At the HSE06-D3(BJ)//r2SCAN+rVV10 level, the reaction HfCl4 → HfCl3* + Cl* at a full inhibitor layer of phenylphosphonic acid (bound by PhPO3H2 + OH* → PC6H5O3* + H* + H2O; 3.3 per nm²), less one molecule per cell, on amorphous HfO2 with 6.7 OH per 100 Å² of surface (1.19 nm² surface unit cell) (remark: not checked against measurements; in the adsorbed product the ligand only bridges to the surface; one patch of a glass that a learned potential made) shows a reaction energy (from the separated reactants to the adsorbed products) of -1.26 eV.